Simulation summary

When Fe₄PdPt₃ (C222) is calculated with DFT (PBEsol), the enthalpy of mixing ΔH_mix from the I41/amd end members FePt and FePd is -8.407 meV per atom, the νH is 0.333, the isotropic aggregate VP is 4.865 km/s, the speed of sound (shear waves, polycrystal) is 2.436 km/s and the elastic Debye temperature θD is 342.6 K.